Q: What does HISS give for Au on Si's site next to interstitial F in diamond cubic Si (Fd-3m) (net spin 2 μB at charge 0 and 1 μB at charge -1) (remark: it has rearranged away from the named sites; the spin is unsure; such values missed their lab check)?
A: The vertical emission energy for radiative capture of an electron by the defect in charge state 0 is 0.14 eV, the optical ionization energy (vertical) for electron detrapping from charge -1 is 0.61 eV, the E_em for hole capture at q = -1 (vertical, if radiative) is 0.82 eV and the vertical photoionization energy for hole emission from charge state 0 is 1.28 eV.

Task: estimate the HISS result for substitutional As on the O site in monoclinic hafnium dioxide (3-fold Hf-coordinated O site, mean distance 2.08 Å, total magnetic moment 1 μB for q = 0 and 0 μB for q = -1) (remark: one charge is never the lowest (negative U); the host also self-traps holes; such values missed their lab check).
Answer: E_em for hole capture at q = -1 (vertical, if radiative) 3.10 eV and vertical photoionization energy for hole emission from charge state 0 5.09 eV

Q: What does DD-r²SCAN give for substitutional Rh on the Si site in beta-trisilicon tetranitride (P63/m, hexagonal) (overall spin moment 1 μB when the defect charge is 0, 2 μB when it is -1) (remark: such values missed their lab check)?
A: The vertical emission energy for radiative capture of an electron by the defect in charge state 0 is 3.68 eV, the optical ionization energy (vertical) for electron detrapping from charge -1 is 5.18 eV, the E_em for hole capture at q = -1 (vertical, if radiative) is 1.77 eV and the vertical photoionization energy for hole emission from charge state 0 is 3.27 eV.

Q: What does r2SCAN give for substitutional F on the C site in 4H-carborundum (quasi-cubic (k) C site, total magnetic moment 0 μB for q = +3 and 1 μB for q = +2, metastable configuration for q = +3) (remark: one charge is never the lowest (negative U); such energies were too low in their lab check)?
A: The vertical emission energy for radiative capture of an electron by the defect in charge state +3 is 1.50 eV, the optical ionization energy (vertical) for electron detrapping from charge +2 is 2.56 eV, the E_em for hole capture at q = +2 (vertical, if radiative) is 0.05 eV and the vertical photoionization energy for hole emission from charge state +3 is 1.11 eV.

Task: estimate the r2SCAN result for substitutional Sn on the Ga site adjacent to a vacancy on the O sublattice in InGaZnO4 (indium gallium zinc oxide) (P2/m, monoclinic) (cation-ordered structure, O site coordinated by 2 Ga + 2 Zn (mean distance 1.99 Å), total magnetic moment 1 μB for q = +2 and 0 μB for q = +1) (remark: one charge is never the lowest (negative U); the pair isn't bound at some charges; such energies were too low in their lab check).
Answer: vertical emission energy for radiative capture of an electron by the defect in charge state +2 0.75 eV and vertical photoionization energy for hole emission from charge state +2 1.04 eV

Task: estimate the DD-r²SCAN result for a Si self-interstitial in alpha-quartz silicon dioxide (spin state with total moment 0 μB for defect charge +2 and 1 μB for defect charge +1, metastable form of the defect at charge +2) (remark: such values missed their lab check).
Answer: vertical emission energy for radiative capture of an electron by the defect in charge state +2 2.54 eV, optical ionization energy (vertical) for electron detrapping from charge +1 7.87 eV, E_em for hole capture at q = +1 (vertical, if radiative) 2.71 eV and vertical photoionization energy for hole emission from charge state +2 8.04 eV

Q: What does HISS give for a Rh interstitial in wurtzite gallium(III) nitride (overall spin moment 0 μB when the defect charge is +3, 1 μB when it is +2) (remark: such values missed their lab check)?
A: The vertical emission energy for radiative capture of an electron by the defect in charge state +3 is 1.97 eV, the optical ionization energy (vertical) for electron detrapping from charge +2 is 3.78 eV, the E_em for hole capture at q = +2 (vertical, if radiative) is 0.28 eV and the vertical photoionization energy for hole emission from charge state +3 is 2.09 eV.

Task: estimate the r2SCAN result for Cr on In's site in bixbyite In2O3 (Ia-3) (on the In site with 6 O neighbours at a mean 2.18 Å, net spin 2 μB at charge +1 and 3 μB at charge 0, in a metastable form at charge +1) (remark: such energies were too low in their lab check).
Answer: vertical emission energy for radiative capture of an electron by the defect in charge state +1 0.15 eV

Task: estimate the HSE06 result for Te on O's site in β-Ga2O3 (C2/m) (on the O site with 3 Ga neighbours at a mean 1.91 Å, net spin 1 μB at charge +5 and 0 μB at charge +4) (remark: it has rearranged away from the named sites; one charge is never the lowest (negative U); the same atoms are lower as another defect; an unsure charge correction; such energies were too low in their lab check).
Answer: vertical emission energy for radiative capture of an electron by the defect in charge state +5 1.83 eV

Q: What does r2SCAN give for substitutional Ru on the Ga site in zinc-blende gallium(III) phosphide (F-43m, cubic) (overall spin moment 1 μB when the defect charge is 0, 2 μB when it is -1) (remark: the spin is unsure; such energies were too low in their lab check)?
A: The vertical emission energy for radiative capture of an electron by the defect in charge state 0 is 0.50 eV, the optical ionization energy (vertical) for electron detrapping from charge -1 is 0.83 eV, the E_em for hole capture at q = -1 (vertical, if radiative) is 1.02 eV and the vertical photoionization energy for hole emission from charge state 0 is 1.35 eV.

Q: What does r2SCAN give for a vacancy on the Zr sublattice in ordered Hf0.5Zr0.5O2 (Pc, monoclinic) (spin state with total moment 1 μB for defect charge -3 and 0 μB for defect charge -4, metastable form of the defect at charge -4) (remark: one charge is never the lowest (negative U); such energies were too low in their lab check)?
A: The vertical emission energy for radiative capture of an electron by the defect in charge state -3 is 1.85 eV and the optical ionization energy (vertical) for electron detrapping from charge -4 is 4.21 eV.

Q: What does HISS give for substitutional Li on the Zr site in monoclinic zirconium oxide (overall spin moment 1 μB when the defect charge is -2, 0 μB when it is -3) (remark: one charge is never the lowest (negative U); the host also self-traps holes; such values missed their lab check)?
A: The E_em for hole capture at q = -3 (vertical, if radiative) is 0.33 eV and the vertical photoionization energy for hole emission from charge state -2 is 3.61 eV.

Task: estimate the r2SCAN result for Mn on Zn's site in wurtzite ZnO (P63mc) (net spin 3 μB at charge +2 and 4 μB at charge +1) (remark: one charge would lose its carrier to a band; such energies were too low in their lab check).
Answer: vertical emission energy for radiative capture of an electron by the defect in charge state +2 0.47 eV and vertical photoionization energy for hole emission from charge state +2 0.79 eV

Task: estimate the HSE06 result for Br on O's site in alpha-Al2O3 (R-3c) (net spin 1 μB at charge +4 and 2 μB at charge +3, in a metastable form at charge +3) (remark: it has rearranged away from the named sites; one charge is never the lowest (negative U); the spin is unsure; an unsure charge correction; such energies were too low in their lab check).
Answer: vertical emission energy for radiative capture of an electron by the defect in charge state +4 4.41 eV and vertical photoionization energy for hole emission from charge state +4 3.70 eV